Calculated properties

crystal; symmetry; case; theory; result
Ta2VOs; Fm-3m; -; DFT (PBE); bulk modulus 248 GPa
ZrCl4; P2/c; at 6 gigapascals; PBE+D2; mean electron effective mass 1.25 electron masses
ordered Ta0.5Nb0.5N; P-6m2; -; DFT (PBE); volume 11 Å³ per atom
ordered W0.5Mo0.5S3; P4/mmm; -; PET-MAD-S 1.6 (machine-learned potential); volume 25 Å³ per atom